Computed values

compound, space group, case, theory, remark, result
MoPtSe4, Cmmm, -, PBE, -, average DOS within approximately ±0.2 eV of the Fermi level 0.790 states/eV per atom; spin polarization near the Fermi level -4.93 %; maximum site-projected spin moment 0.682 μ_B
Cs2TaVS6, Fm-3m, -, PBE, -, ρ_calc 4.982 g/cm³; average distance from each atom to its closest neighbor 2.615 angstrom; lattice constant a 9.726 angstrom; V-site bond length averaged over the 6 nearest neighbours 2.402 angstrom
SnMgO2, P4/nmm, -, PBE+D3(BJ), -, lattice constant a 3.879 angstrom; lattice parameter c 7.683 angstrom; ρ_calc 5.028 g/cm³; average distance from each atom to its closest neighbor 2.061 angstrom
alpha-LiH2N, I-4, -, r2SCAN, -, computed band gap 3.89 eV
GeCO4, F-43m, -, PBEsol, -, cell volume per atom 15.0 Å³/atom
MgTiO3, P4mm, -, PBEsol, doubtful, harmonic mean of the directional hole effective masses 1.387 m0
MoAl2, P4/mmm, -1.5% (001) biaxial strain, EAM (force field), -, cell volume per atom 21.6 Å³/atom
Mg14SnSb, Amm2, "(001) in-plane biaxial strain of -2.4%, no out-of-plane cell relaxation", PBEsol, -, average DOS within approximately ±0.4 eV of the Fermi level 0.421 states/eV per atom; mean in-plane normal stress in the tension-positive convention -2.754 GPa
SrSc2HfO6, Imm2, +0.75% biaxial strain in the (001) plane, MACE-MPA-0+D3(BJ) (machine-learned potential), -, energy relative to the unstrained structure 0.933 meV atom⁻¹; mean in-plane normal stress in the tension-positive convention 1.539 GPa
Ga5AlP5As, Cm, +0.5% (001) biaxial strain, vdW-DF2, -, harmonic mean of the directional hole effective masses 0.231 m0
GaAl4P5, R3m, -, GFN1-xTB (tight binding), -, cell volume per atom 21.6 Å³/atom
HfNiGe, F-43m, "(001) in-plane biaxial strain of +2%, no out-of-plane cell relaxation", MACE-MPA-0+D3(BJ) (machine-learned potential), -, wavenumber of the lowest-lying optical phonon at the Brillouin zone centre (negative if imaginary) 169.5 cm-1
HfZr2NbO8, C222, -, PBEsol, -, cell volume per atom 13.8 Å³/atom
Hf2Zr5N7, C2/m, +1.2% (010) biaxial strain, PBEsol, -, lattice constant a 10.79 angstrom; cell parameter along the b axis 3.178 angstrom; lattice parameter c 9.731 angstrom; ρ_calc 9.119 g/cm³; average distance from each atom to its closest neighbor 2.256 angstrom; minimum distance from N to its nearest neighbors 2.232 angstrom
TiMoAl, P3m1, -, EAM (force field), -, bulk modulus B 77 GPa
MgIn2SnO6, P-6m2, -, PBE, -, ρ_calc 5.925 g/cm³; average distance from each atom to its closest neighbor 2.055 angstrom; lattice constant a 3.570 angstrom; lattice parameter c 11.90 angstrom; Mg-site bond length averaged over the 5 nearest neighbours 2.058 angstrom